Computed values

a C dangling bond (backed by three Si) with B in place of the C near the interface of SiO2 on the polar faces of 4H-SiC, 0.9 Å into the 4H-SiC from interface 2, the C face, (000-1), of 4H-SiC against SiO2 by DFT-HSE06 (remark: one site in one model) => net spin magnetic moment in charge state -1 1 μB, length of the shortest bond formed by the B atom, with Si, charge state -1 1.895 Å, IAO-based partial atomic charge on B at total charge -1 -0.93 e, largest Hirshfeld atomic magnetic moment, on B, in charge state -1 0.49 μB